Calculated properties

DFT (r2SCAN) predicts that Rb2SiF2Cl4 (No. 12) has a mean distance from Rb to its 11 nearest neighbours of 3.403 Å.
MACE-MPA-0 (machine-learned potential) predicts that Ir2ZnGe (No. 225) has a bulk modulus of 232 GPa.
PET-OMat-S (machine-learned potential) predicts that NaAlNH (No. 186) has an elastic constant C44 of 44.67 GPa, a Poisson's ratio (Hill average) of 0.222, a longitudinal speed of sound in a polycrystal of 8.043 km/s, a transverse speed of sound in a polycrystal of 4.805 km/s and an elastic Debye temperature of 699.6 K.
TPSS gives WIr3 (Pm-3m) a calculated band gap of 0.00 eV.
DFT (PBEsol) gives ScMo5 (No. 12) (under 3 GPa) a lowest optical phonon at the zone centre (negative if imaginary) of 151.4 cm⁻¹.
MACE-MPA-0 (machine-learned potential) gives NbTi3N4 (No. 47) a formation energy of -1.58 eV/atom.
DFT (PBEsol) predicts that La3C (No. 166) (lattice fixed to that of Y3C) has a density of states within about 0.2 eV of the Fermi level of 1.151 states/eV per atom, a mean Fermi velocity of 2.898 10⁵ m/s, a Drude plasma energy (mean over directions) of 3.960 eV, a Drude plasma energy (in the basal plane) of 3.896 eV, a Drude plasma energy (along c) of 4.087 eV and a resistivity times mean free path, ρλ (mean over directions) of 12.01 10⁻¹⁶ Ω m².
MACE-MPA-0 (machine-learned potential) predicts that SrMg2Sn2 (No. 139) has a shear modulus (Hill average) of 17.39 GPa, a Young's modulus (Hill average) of 44.69 GPa, an elastic constant C11 of 63.59 GPa, an elastic constant C12 of 16.01 GPa, an elastic constant C13 of 20.64 GPa and an elastic constant C33 of 70.58 GPa.
MACE-MPA-0 (machine-learned potential) predicts that BaSr3Mg2As4 (No. 8) has a formation energy of -1.03 eV/atom.
TPSS gives half-Heusler YPdSb (No. 216) a volume of 23.6 Å³/atom.
DFT-LDA gives Cd2Au3Si (R-3m) (remark: doubtful: it includes the strain energy of another functional's geometry) a formation energy of -0.01 eV/atom.
DFT (r2SCAN) predicts that CaGeN (No. 129) (+1% uniaxial strain parallel to [001]) has a lowest optical phonon at the zone centre (negative if imaginary) of 127.9 cm⁻¹.
DFT (PBEsol) gives La2Co4Si3Ge (No. 38) (remark: doubtful: it relaxed to a cell whose proportions differ from the given one's by over 8%) a volume of 15.8 Å³/atom.
DSH predicts that Au3VSe4 (No. 215) ((110) biaxial strain, ε = +0.75%) has a calculated band gap of 1.53 eV.
In the lab, unstrained GaSb (F-43m) shows a density of 5.62 g/cm³ (298 K). DFT (r2SCAN) predicts that zinc-blende GaSb (F-43m) (+1% biaxial strain in the (001) plane) has a density of 5.455 g/cm³, a mean distance to the nearest neighbour of 2.665 Å, a shortest distance from Ga to its first shell of neighbours of 2.665 Å, a longest distance from Ga to its first shell of neighbours of 2.665 Å and a strain normal to the (001) plane of -0.856 %.
SevenNet-l3i5 (machine-learned potential) predicts that In3Sc2Au2Zn (No. 115) has an elastic constant C44 of 4.46 GPa, a Poisson's ratio (Hill average) of 0.444, a longitudinal speed of sound in a polycrystal of 3.099 km/s, a transverse speed of sound in a polycrystal of 0.982 km/s and an elastic Debye temperature of 122.5 K.
DFT (r2SCAN) gives ZrRhPtIn (No. 119) a density of 12.11 g/cm³, a mean distance to the nearest neighbour of 2.859 Å, a lattice constant a of 4.252 Å, a lattice constant c of 7.644 Å and a mean distance from the Zr site to its 12 nearest neighbours of 2.908 Å.
PET-MAD-S 1.6 (machine-learned potential) gives HfZr2N2 (Immm) a lowest optical phonon at the zone centre (negative if imaginary) of 127.8 cm⁻¹.
DFT (r2SCAN) predicts that NiCuAl (No. 63) (remark: without LO-TO splitting) has a highest zone-center phonon of 347 cm-1.
HISS gives AlB2-type CrB2 (No. 191) (remark: without LO-TO splitting) a highest zone-center phonon of 946 cm-1.
hybrid DFT (HSE06) predicts that Zr6Sn2O (No. 225) (lattice fixed to that of Ti6Sn2O) has a density of states within about 0.2 eV of the Fermi level of 0.830 states/eV per atom.
DFT (PBEsol) predicts that CsRbHOCl (No. 1) ((001) biaxial strain, ε = +1.5%) has a lowest optical phonon at the zone centre (negative if imaginary) of 33.70 cm⁻¹.
HISS predicts that NbW3 (No. 71) has a transverse speed of sound in a polycrystal of 2.785 km/s and an elastic Debye temperature of 367.2 K.
PBE0-1/3 predicts that Ba2RhVO6 (Fm-3m) has a calculated smallest direct gap of 3.434 eV.
DFT (PBEsol) predicts that SrAl2C2 (No. 164) ((0001) biaxial strain, ε = +2.4%) has a calculated smallest direct gap of 1.381 eV.
DFT-LDA gives Mg2Sc2Ni (No. 139) ((001) biaxial strain, ε = +1%) a density of states within about 0.2 eV of the Fermi level of 0.546 states/eV per atom, an energy relative to the unstrained cell of 1.139 meV/atom and a mean in-plane stress, positive in tension of 1.137 GPa.
vdW-DF gives CaSc2Pt3 (P4/mmm) a volume of 19.9 Å³/atom.
TM gives Nb2InC (No. 166) a density of states within about 0.2 eV of the Fermi level of 0.472 states/eV per atom and a mean Fermi velocity of 4.485 10⁵ m/s.
HSE12s predicts that EuGe2 (No. 139) has a volume of 28.6 Å³/atom.
PET-OMat-S (machine-learned potential) gives In3GaS2Te4 (No. 1) a bulk modulus of 17 GPa.
DFT (r2SCAN) gives K2Na2SiO4 (No. 12) a formation energy of -1.70 eV/atom.
DFT (PBEsol) predicts that NbMoCo2 (No. 65) (remark: without LO-TO splitting) has a highest zone-center phonon of 283 cm-1.